Calculated properties

When an ultrathin sheet of Ge2SeTe (+1.5% biaxial strain in its plane) is calculated with N12-SX (remark: doubtful: it relaxed to a cell whose proportions differ from the given one's by over 8%), the electron affinity χ is 3.17 eV.